First-principles data

[rev-vdW-DF2] α-cristobalite SiO2(101) slab bearing 4.9 single silanols (≡Si-OH) per square nanometer of surface, band of the O-H stretch of weakly hydrogen-bonded OH bonded to Si (2 modes per cell) at the reacting site after the step O-SiMe3* + ZrCl4 → O-ZrCl3* + SiMe3Cl (earlier: SiMe3(NMe2) binds at O-H and loses NMe2 as HNMe2), simulation cell of 1.6 nm² (remark: such values missed their lab check in r2SCAN+rVV10; the product may have lower forms): harmonic wavenumber (intensity-weighted mean) = 3649 cm-1